DFT results

Task: estimate the r²SCAN result for Mn₄Ir₂AlB₂ in Cmmm.
Answer: bulk modulus 174 GPa

Task: estimate the r²SCAN result for Mg₆As in R-3.
Answer: net magnetic moment 0.00 μB/atom

Q: What does HSE06 (on a learned potential's structures, which DFT didn't relax again where its forces were small, with any size correction from that potential's own relaxations, and in HSEsol's lattice) give for LiGaSiSe4 in I-4 (ion: Li, by: interstitial, directions: 1)?
A: The migration barrier for interstitial Li along the easiest path, by HSE06 is 0.4 eV.

Q: What does r²SCAN give for Th₃P₂N₂ in R-3m?
A: The shear modulus is 61 GPa and the Young's modulus is 156 GPa.

Q: What does r2SCAN+rVV10 give for Zr2O3(CO3) in P-1?
A: The density is 4.67 g/cm³, the energy above competing phases is 89 meV/atom and the cohesive energy is 6.99 eV/atom.

Task: estimate the r²SCAN result for TiMo₂In in P4/nmm.
Answer: formation energy -0.11 eV/atom

Q: What does r²SCAN give for CaNi₅N₄ in P4/m?
A: The formation energy is 0.13 eV/atom.

Q: What does r²SCAN give for Ti₄Ru₃Cu₃ in P4/mmm (spin polarisation off)?
A: The calculated band gap is 0.00 eV.

Task: estimate the r2SCAN+U result for MnFeV₂O₆ in P1.
Answer: bulk modulus 166 GPa

Q: What does r2SCAN+rVV10 give for CsTl₂Fe₃O₆ in P321?
A: The net moment per magnetic atom with spins free to turn is 0.00 μB.

Q: What does r²SCAN give for GeIrO4 in Cmmm (remark: the magnetic order is undecided)?
A: The largest atomic moment is 0.36 μB, the magnetisation is 0.00 T, the size of the spin polarisation at Fermi level is 0.00 % and the lead of parallel spins over the best other order is -4 meV per magnetic atom.

Task: estimate the r²SCAN result for a (111) slab of TcNi₂B₂ in C2/m (spin polarisation off).
Answer: surface energy 2.56 J/m2

Task: estimate the r2SCAN+U result for NiCoIr₂O₆ in P2₁/m.
Answer: density 9.22 g/cm³ and energy above competing phases 158 meV/atom

Task: estimate the r²SCAN result for Y₂CoVN₄ in P2₁/c.
Answer: net magnetic moment 0.25 μB/atom

Task: estimate the r2SCAN+U result for CoScZrO₅ in P-1.
Answer: formation energy -3.03 eV/atom

Experimentally, TiO2 (orthorhombic) has a density of 4170 kg/m³ (293 K). Experimentally, TiO2 (phase not stated) has a cohesive energy of 1916 kJ/mol (atomization enthalpy from thermochemical formation enthalpies).
Q: What does r²SCAN give for TiO₂ in Pn-3m?
A: The density is 3.55 g/cm³, the energy above competing phases is 222 meV/atom and the cohesive energy is 6.56 eV/atom.

Q: What does r2SCAN+rVV10 give for La2SnO4 in C2/c?
A: The calculated least direct gap is 2.48 eV.

Q: What does HSE06 give for ReSi₁₈N₃₀H₁₁ in P1?
A: The calculated band gap is 2.00 eV.

Task: estimate the r²SCAN result for Zr₄Sb₂O₁₃ in C2/c.
Answer: bulk modulus 176 GPa

Q: What does a learned potential, Reuss's bound at 300 K, on a structure that the potential relaxed and DFT didn't give for Hf₂Si in I4/mcm?
A: The Reuss bulk modulus at 300 K by a learned potential is 143.3 GPa.

Task: estimate the r²SCAN result for Fe₄Si₇ in P-4c2.
Answer: net magnetic moment 0.36 μB/atom

When In2Si2O7 (C2/m) is measured, the density is 5112 kg/m³, or 5.112 g/cm³.
Task: estimate the r²SCAN result for In₂Si₂O₇ in C2/m.
Answer: density 5.01 g/cm³, energy above competing phases -22 meV/atom and cohesive energy 5.60 eV/atom

Task: estimate the r²SCAN result for Li₂Cu₂O₃ in Immm.
Answer: largest atomic moment 0.57 μB and magnetisation 0.00 T

Q: What does DD-RSH-CAM with spin-orbit coupling give for chalcopyrite ZnSiN₂?
A: The calculated excess of the least direct gap over the band gap by DD-RSH-CAM is 0.22 eV.

Q: What does r²SCAN give for Ti₂Fe₂GaC₃ in P6₃/mmc?
A: The net magnetic moment is 0.00 μB/atom.

Task: estimate the PBEsol result for NiPd₂Au in P4/mmm.
Answer: largest atomic moment 0.67 μB, magnetisation 0.20 T, size of the spin polarisation at Fermi level 67 % and lead of parallel spins over the best other order 23 meV per magnetic atom

Task: estimate the r2SCAN+rVV10 result for FeSi2P6 in P1 (no spin).
Answer: calculated band gap 0.21 eV

Q: What does r2SCAN+U give for MnVBO4 in Pnma?
A: The volume is 9.5 Å³/atom.

Q: What does r²SCAN give for HfMnSn₂ in I4/mmm (remark: the magnetic order is undecided)?
A: The largest atomic moment is 3.96 μB, the magnetisation is 0.01 T, the size of the spin polarisation at Fermi level is 21 % and the lead of parallel spins over the best other order is -3 meV per magnetic atom.

Task: estimate the r²SCAN result for the (11-20) surface of CuCr4VOS7 in R3m.
Answer: work function 5.20 eV

Q: What does r²SCAN give for a (10-1) slab of Ba₃NF₃ in P2₁/m?
A: The ionization energy is 2.86 eV.

Task: estimate the r2SCAN+DMFT at 600 K with a fixed double counting result for BaCoPd₄ in P-6m2 (double counting: fixed, bands: r2scan, kelvin: 600).
Answer: magnetic ions' share of the states at the poorer edge of the gap by DMFT, taken as 0 if there is no gap or a wide band sets it 0.00 %